Within DFT (PBEsol), SnGe (F$\bar{4}$3m, cubic) (+3% (001) biaxial strain) is found to have a computed band gap of 0.00 eV.

Al$_{2}$IrNb (P4/mmm, tetragonal) was studied in DFT (PBEsol), where its density of states within about 0.2 eV of the Fermi level equals 0.283 states/eV per atom, its mean Fermi velocity equals 6.239 10⁵ m/s, its shear modulus (Hill average) equals 97.39 GPa, its Young's modulus (Hill average) equals 249.2 GPa, its elastic constant C11 equals 350.3 GPa and its elastic constant C12 equals 100.0 GPa.